According to RPBE ΔSCF on r2SCAN+rVV10 geometries, a C atom (bonded to 3 H and C) of intact adsorbed EtI on Mo(110)-(2×1) with 0.5 ML of O in threefold hollow sites (at a coverage of 0.89/nm²) (remark: not checked against measurements) has a core-level C 1s binding-energy shift (relative to C bonded to 3 H and C in gaseous EtI, after adding the adsorbate-free surface's work function) of -1.07 eV. At the HSE06 ΔSCF on r2SCAN+rVV10 geometries level, an Al atom (bonded to 3 C, and to O of the surface) of intact adsorbed AlEt3 on amorphous HfO₂ surface at a coverage of 6.7 OH per nm² (at a coverage of 0.84/nm²) (remark: not checked against measurements; one small patch, and a learned potential made the glass) shows an Al 2p3/2 core-level shift relative to Al bonded to 3 C in gas-phase AlEt3 of -2.70 eV. According to r2SCAN+rVV10//rev-vdW-DF2, the ε-TaN(101̄1) surface reaction Ta(CH₃)₂(NH₂)Cl₂(ad) + H(ad) → Ta(CH₃)(NH₂)Cl₂(ad) + CH₄(ad) (N termination) (remark: the same calculation in rev-vdW-DF2 missed its lab check) has a transition-state energy relative to the separately adsorbed reactants of 1.48 eV. According to r2SCAN on HSE06 geometries, Y_Ti in anatase TiO₂ in I4₁/amd (charge state +1, spin state S = 1, symmetry close to D2d) (remark: a lower, rearranged state exists) has an integrated spin density summed over all O sites of 2.10 electrons, an integrated spin density summed over all Ti sites of -0.10 electrons and an integrated spin density summed over all Y sites of 0.00 electrons. According to DFT-LDA, Ruddlesden-Popper Ba2TiO4 ((001) film at +2% biaxial strain, space group Cmcm, the ideal Ruddlesden-Popper cell's axes a ≤ b) (remark: the same calculation in r2SCAN+rVV10 missed its lab check; r2SCAN+rVV10 missed a lab check of how strain shifts anatase's soft mode) has a soft TO mode frequency for E ∥ a of 127 cm⁻¹, a soft-mode frequency ωs in the b direction of 127 cm⁻¹, a frequency of the soft mode polarized along c of 193 cm⁻¹, a soft-mode share of the a-axis lattice permittivity of 0.52, a soft-mode dielectric strength normalised to the sum over all polar phonons (E ∥ b) of 0.52 and a soft-mode fraction of the ionic dielectric tensor component ε_ion,cc of 0.50. According to transition-state theory on HSE06-D3(BJ)//r2SCAN+rVV10 with a ωB97M-V cluster correction, the etch step (*Si)SiF3 + HCl(g) → *SiH + SiClF3(g) (HCl breaking the last Si-Si back bond) on Si(111) with a single hydrogen atom chemisorbed on each first-layer silicon atom (1.15 nm² supercell) (remark: r2SCAN+rVV10 missed its lab check on barriers) has a log10 reaction rate (s⁻¹ per free site, from gas, 1 Torr, 25 °C) of -26.6, a log10 reaction rate (s⁻¹ per free site, from gas, 1 Torr, 250 °C) of -14.2, a log10 reaction rate (s⁻¹ per free site, from gas, 1 Torr, 600 °C) of -7.4, a base-10 logarithm of the first-order rate constant in s⁻¹ for reaction of the adsorbed reactant at 25 °C of -20.4 and a base-10 logarithm of the first-order rate constant in s⁻¹ for reaction of the adsorbed reactant at 250 °C of -6.9. According to rev-vdW-DF2//r2SCAN+rVV10, the etch reaction 1/2 In2O3(s) + 3 Hhfac(g) → In(hfac)3(g) + 1.5 H2O(g) of bulk solid phase of In₂O₃ in Ia-3 (remark: only r2SCAN+rVV10 has a lab check's verdict) has a total reaction energy per atom removed of -0.16 eV. According to ωB97M-V/SMD//B3LYP-D4, hydrolytic Si–N scission by the acid H₃O⁺(aq) in a Si(NHSiH₃)₂(NH₂)-NH₂ cluster representing silicon nitride (3 added explicit waters, c(etchant) = 1 mol/L, along the associative path) (remark: this method missed its lab check; the vibrations don't confirm a saddle; ωB97M-V's Si-N barriers are far below those from measured etch rates) has a Gibbs energy of activation at 25 °C taken as the largest increase from the reactants or any preceding minimum of 21.2 kJ/mol and a log10(k_Eyring/s⁻¹) per bond at 25 °C with 1 mol/L etchant of 9.1. According to DFT (PBEsol), a perovskite SrTiO₃ supercell of 4 formula units with 1 Ti replaced by Mg and another 1 by W (lowest arrangement found, stress-free, space group P-1, pseudocubic axes a ≤ b ≤ c, single domain at 0 K and fixed strain) (remark: the same calculation in r2SCAN+rVV10 missed its lab check; omits the quantum motion that keeps real SrTiO3 non-polar) has a large-signal permittivity along a over ±1 MV/cm of 120, an a-axis polarisation induced by a field of 1 MV/cm of 10.49 μC/cm² and a capacitive energy density at an a-axis electric field of 1 MV/cm of 3.82 J/cm³. At the transition-state theory with Eckart tunneling on r2SCAN-D4//ωB97X-D3(BJ) level, the gas-phase protolysis Ru(EtCp)(dmpd) + HCl → Ru(EtCp)Cl + Hdmpd (Hdmpd: 2,4-dimethyl-1,3-pentadiene, dmpd: 2,4-dimethylpentadienyl) (remark: the same calculation in ωB97M-V missed its lab check on rates) shows a decadic logarithm of the reaction rate constant in cm³ per molecule per second at 100 °C in the high-pressure limit of -20.0, a decadic logarithm of the reaction rate constant in cm³ per molecule per second at 200 °C in the high-pressure limit of -18.2, a decadic logarithm of the reaction rate constant in cm³ per molecule per second at 300 °C in the high-pressure limit of -17.4 and a decadic logarithm of the reaction rate constant in cm³ per molecule per second at 400 °C in the high-pressure limit of -16.8. According to rev-vdW-DF2 on r2SCAN+rVV10 geometries, Cd adatom on free-standing graphene with a 21.8° tilt grain boundary of pentagon-heptagon pairs (remark: the same calculation in r2SCAN+rVV10 missed its lab check) has an E_ads at the most favorable site, referenced to the isolated atom, positive for binding of 0.14 eV, a ΔETS for atom permeation, referenced to the gas-phase atom of 9.46 eV, a lowest-energy-site energy with respect to an adatom on the pristine monolayer of 0.00 eV and a relative energy of the pass-through transition state (zero: adatom on pristine sheet) of 9.60 eV. At the rev-vdW-DF2//r2SCAN+rVV10 level, the reaction OH* + Hacac → acac* + H2O (Hacac = acetylacetone (enol)) on amorphous Ta2O5 with 4.7 OH per nm² (1.27 nm² cell) (remark: not checked against measurements; one patch of a glass that a learned potential made; the slab has a lower form) shows a reaction energy before product desorption, relative to the separated reactants of -0.93 eV, a reaction energy including product desorption, relative to the separated reactants of -0.75 eV and a ΔE_des (gaseous product) of 0.18 eV.